crystal, space group, system, experiment, method, remark, result
FeCo, -, "film, in (110) orientation,, thickness t ≈ 12 Å", -, DFT (r2SCAN), -, vacuum work function 4.9 eV
Bi2FeSe4, "R-3m, rhombohedral", "nanosheet, layer number N = 1", -, DFT-LDA, -, vacuum work function 5.1 eV
K2PbO3 (potassium metaplumbate), "Cmcm, orthorhombic", -, -, DFT (PBEsol), -, computed band gap Eg 1.2 eV
ordered In0.5Al0.5N(010) surface, "Pmc2_1, orthorhombic", slab thickness = 5.8 Å, -, DFT (PBE), -, electron affinity (EA) 4.0 eV
NiPtGe2(010) surface, "P2_1/m, monoclinic", slab thickness = 7.2 Å, -, DFT (PBE), doubtful: it includes the strain energy of another functional's geometry, E_surf 1.3 J/m²
Al2CTe(11-20) surface, "R3m, rhombohedral", slab thickness = 7.3 Å, -, DFT (PBE), -, mean NN distance 2.101 angstrom; slab thickness d between the centres of the outermost atoms 6.631 angstrom; shortest interatomic contact 1.867 angstrom
Ti2GeSi3, P2/c, "(001) surface, 4.3 Å film", -, DFT (PBEsol), -, mean NN distance 2.492 angstrom; slab thickness d between the centres of the outermost atoms 2.519 angstrom; shortest interatomic contact 2.426 angstrom
zincblende magnesium selenide(110) surface, -, slab thickness = 6.3 Å, -, DFT (PBEsol), -, IP 6.0 eV
GaBNSb, P3m1, "(11-20) surface, 6.9 Å film", -, PET-OMAD-S (machine-learned potential), -, E_surf 0.3 J/m²
NaAlSi, Cmme, "neutral Na interstitial, under -1% of biaxial strain in the (110) plane, 24-atom cell", -, revTPSS, -, electronic density of states near the Fermi level (within about 0.4 eV) 0.161 states/eV per atom
ordered Hf0.5Zr0.5O2, "I4_1/a, tetragonal", "neutral hafnium interstitial, 24-atom cell, chemical potentials of the pure elements", -, SevenNet-0 (machine-learned potential), -, E_form 4.2 eV
Sc5In2N7, "C2/m, monoclinic", -, -, DFT (PBE), -, volume per atom 12 Å³/atom
BaSnS2, P21/c, "(010) surface, 18.7 Å film", -, DFT (r2SCAN), -, E_surf 0.2 J/m²
Cd3SeTe2, "Imm2, orthorhombic", -, -, DFT (PBE), -, ΔEf -0.5 eV atom⁻¹
WHfN, "P31m, trigonal", "nitrogen-site oxygen (site 2 of 2), 1 of 9 replaced", -, DFT-LDA, -, cell length a 5.226 angstrom; c lattice constant 4.962 angstrom; average nearest-neighbor distance at the 6-coordinate dopant site 2.150 angstrom; ΔV_atom/V_atom 0.126 %
B2 MoTa(110) surface, -, slab thickness = 4.5 Å, -, DFT (PBEsol), -, E_surf 3.0 J/m²
ordered WS1.5Se0.5, "C2/m, monoclinic", "nanosheet, layer number N = 1", -, PBE+D3(BJ), doubtful, IP 5.3 eV
B6P5N, "P31m, trigonal", -, -, PBEsol+D3, -, computed band gap Eg 0.8 eV
In2SeS, Pmn21, -, -, MACE-MPA-0+D3(BJ) (machine-learned potential), -, K0 41 GPa
Pb4SSe3, P4/mmm, "(110) surface, 15.1 Å film", -, DFT (PBEsol), -, IP 4.4 eV
WMoSi4, C2/m, "(100) surface, 15.7 Å film", -, DFT (PBE), -, E_surf 2.4 J/m²
ordered Cd0.25Hg0.25Mg0.25Zn0.25Se, "Aem2, orthorhombic", -, -, DFT (PBE), -, volume per atom 28 Å³/atom
ordered In0.5Ga0.5Se0.5Te0.5, "P3m1, trigonal", "nanosheet, 3 layers thick", -, PBE+D3(BJ), doubtful, IP 5.0 eV
CoCu, P63/mmc, "(10-10) surface, 4.3 Å film", -, PET-OMat-S (machine-learned potential), -, E_surf 1.8 J/m²
Cs2SiAs2, "Ibam, orthorhombic", "neutral lithium in an interstitial position, 30-atom cell, chemical potentials of the pure elements", -, MACE-MPA-0+D3(BJ) (machine-learned potential), -, E_form 0.4 eV
GeSiN2O, "P2_1, monoclinic", "neutral silicon vacancy defect, calculated in a cell of 30 atoms", -, DFT (PBEsol), -, mean radial shift ⟨Δr⟩ of the defect's first neighbours (negative if inward) 0.016 angstrom; largest displacement magnitude among host-lattice atoms 0.361 angstrom
MnCoIn2, P4/mmm, -, -, DFT (PBE), -, magnetization M 1.0 Bohr magnetons per atom
WS2 (tungsten(IV) sulfide), "P6_3/mmc, hexagonal", "neutral sulfur vacancy defect, calculated in a cell of 24 atoms", -, PBE+D3(BJ), -, mean radial shift ⟨Δr⟩ of the defect's first neighbours (negative if inward) -0.043 angstrom; largest displacement magnitude among host-lattice atoms 0.051 angstrom
ZnSe (zinc monoselenide), -, "film, in (10-10) orientation,, thickness t ≈ 10 Å", -, DFT (PBE), -, cell length a 4.043 angstrom; b lattice parameter 6.640 angstrom; mean NN distance 2.426 angstrom; out-of-plane distance between the outermost atoms 8.591 angstrom
Ge4TeS3, R3m, -, -, MACE-MPA-0 (machine-learned potential), -, Hill shear modulus 8.09 GPa; Hill-averaged Young's modulus 20.83 GPa; second-order elastic constant C11 46.70 GPa; second-order elastic constant C12 12.40 GPa; second-order elastic constant C13 10.62 GPa; second-order elastic constant C33 13.83 GPa
theta-aluminium oxide(110) surface, -, slab thickness = 11.4 Å, Al2O3 (phase not stated): mean surface energy = 0.9 J/m², SevenNet-0+D3(BJ) (machine-learned potential), -, E_surf 2.3 J/m²
SnSi2C3(100) surface, "Imm2, orthorhombic", slab thickness = 4.9 Å, -, DFT-LDA, -, computed band gap Eg 0.0 eV